First-principles data

compound	space group	system	method	remark	result
IrNb	No. 51	-	RPBE	not checked against measurements; the lattice has imaginary phonons at 295 K in one or more functionals	ρ₀λ product along a (constant mean free path approximation) 11.0 ×10⁻¹⁶ Ω m²; ρλ along the b axis at constant λ 6.72 ×10⁻¹⁶ Ω m²; ρ₀λ product along c (constant mean free path approximation) 8.60 ×10⁻¹⁶ Ω m²; orientation-averaged ρ₀λ figure of merit in the constant-mean-free-path approximation 8.43 ×10⁻¹⁶ Ω m²
pristine TiN(100)	-	reaction [C4H9S]* + MoCp2H2 → H* + [C4H9S]MoH(C5H5)2 (MoCp2H2 = bis(cyclopentadienyl)dihydridomolybdenum) at a full inhibitor layer of butanethiol (bound by BuSH → C4H9S* + ½ H2; 5.6 per nm²), cell footprint 1.78 nm²	rev-vdW-DF2//r²SCAN+rVV10	not checked against measurements; from a constrained structure, not a true saddle; the reference layer relaxed to a lower form	transition-state energy relative to the separated reactants 4.36 eV; activation energy from the adsorbed state 4.71 eV